Simulation summary

formula; space group; theory; result
Gd₃Mg₃CuIn₂; P6̄2m, hexagonal; DFT-r2SCAN; "ωp 2.30 eV; √⟨v_F²⟩ 3.27 ×10⁵ m/s; ρ0 × λ 34.5 ×10⁻¹⁶ Ω m²; plasma frequency along the direction where it is lowest 1.58 eV; Drude plasma energy (maximum over directions) 3.31 eV; product of resistivity and electron mean free path along the most favourable axis 18.8 ×10⁻¹⁶ Ω m²"
CoRuGaGe; F4̄3m, cubic; DFT-r2SCAN; "ωp 4.78 eV; √⟨v_F²⟩ 6.03 ×10⁵ m/s; ρ0 × λ 15.1 ×10⁻¹⁶ Ω m²"
Sc₂TaCo₃; Cmmm, orthorhombic; DFT-r2SCAN; "ωp 3.60 eV; √⟨v_F²⟩ 4.82 ×10⁵ m/s; ρ0 × λ 19.2 ×10⁻¹⁶ Ω m²; plasma frequency along the direction where it is lowest 2.80 eV; Drude plasma energy (maximum over directions) 4.20 eV; product of resistivity and electron mean free path along the most favourable axis 15.2 ×10⁻¹⁶ Ω m²"
Ta4W3Ru; Pmmm; DFT-r2SCAN; "ωp 5.65 eV; √⟨v_F²⟩ 7.13 ×10⁵ m/s; ρ0 × λ 11.7 ×10⁻¹⁶ Ω m²; plasma frequency along the direction where it is lowest 5.31 eV; Drude plasma energy (maximum over directions) 6.08 eV; product of resistivity and electron mean free path along the most favourable axis 10.0 ×10⁻¹⁶ Ω m²"
MgIrIn₄; Pmma, orthorhombic; DFT-r2SCAN; "ωp 4.06 eV; √⟨v_F²⟩ 6.83 ×10⁵ m/s; ρ0 × λ 21.9 ×10⁻¹⁶ Ω m²; plasma frequency along the direction where it is lowest 3.62 eV; Drude plasma energy (maximum over directions) 4.77 eV; product of resistivity and electron mean free path along the most favourable axis 16.2 ×10⁻¹⁶ Ω m²"
Am₂ON; R3̄m, rhombohedral; DFT-r2SCAN; "ωp 2.32 eV; √⟨v_F²⟩ 2.34 ×10⁵ m/s; ρ0 × λ 22.0 ×10⁻¹⁶ Ω m²; plasma frequency along the direction where it is lowest 1.99 eV; Drude plasma energy (maximum over directions) 2.47 eV; product of resistivity and electron mean free path along the most favourable axis 19.3 ×10⁻¹⁶ Ω m²"
ScCuAu2; Pmmn; DFT-r2SCAN; "ωp 5.41 eV; √⟨v_F²⟩ 6.62 ×10⁵ m/s; ρ0 × λ 11.9 ×10⁻¹⁶ Ω m²; plasma frequency along the direction where it is lowest 4.45 eV; Drude plasma energy (maximum over directions) 5.91 eV; product of resistivity and electron mean free path along the most favourable axis 10.2 ×10⁻¹⁶ Ω m²"
Hf₂Ni₂Rh₄B; I4/mmm, tetragonal; DFT-r2SCAN; "ωp 3.07 eV; √⟨v_F²⟩ 2.96 ×10⁵ m/s; ρ0 × λ 18.1 ×10⁻¹⁶ Ω m²; plasma frequency along the direction where it is lowest 2.62 eV; Drude plasma energy (maximum over directions) 3.27 eV; product of resistivity and electron mean free path along the most favourable axis 16.2 ×10⁻¹⁶ Ω m²"
UCuSb₂; P2₁/m, monoclinic; DFT-r2SCAN; "ωp 3.69 eV; √⟨v_F²⟩ 5.55 ×10⁵ m/s; ρ0 × λ 27.4 ×10⁻¹⁶ Ω m²; plasma frequency along the direction where it is lowest 1.71 eV; Drude plasma energy (maximum over directions) 4.40 eV; product of resistivity and electron mean free path along the most favourable axis 21.9 ×10⁻¹⁶ Ω m²"
HfZr₂Sn₂; P4/mbm, tetragonal; DFT-r2SCAN; "ωp 3.09 eV; √⟨v_F²⟩ 3.41 ×10⁵ m/s; ρ0 × λ 18.1 ×10⁻¹⁶ Ω m²; plasma frequency along the direction where it is lowest 2.74 eV; Drude plasma energy (maximum over directions) 3.69 eV; product of resistivity and electron mean free path along the most favourable axis 12.5 ×10⁻¹⁶ Ω m²"
Zr₅Co₂Au₂; Cmce, orthorhombic; DFT-r2SCAN; "ωp 2.05 eV; √⟨v_F²⟩ 1.86 ×10⁵ m/s; ρ0 × λ 24.2 ×10⁻¹⁶ Ω m²; plasma frequency along the direction where it is lowest 1.66 eV; Drude plasma energy (maximum over directions) 2.41 eV; product of resistivity and electron mean free path along the most favourable axis 18.7 ×10⁻¹⁶ Ω m²"
LuNiP; P6₃/mmc, hexagonal; DFT-r2SCAN; "ωp 3.90 eV; √⟨v_F²⟩ 4.85 ×10⁵ m/s; ρ0 × λ 16.6 ×10⁻¹⁶ Ω m²; plasma frequency along the direction where it is lowest 3.59 eV; Drude plasma energy (maximum over directions) 4.04 eV; product of resistivity and electron mean free path along the most favourable axis 16.5 ×10⁻¹⁶ Ω m²"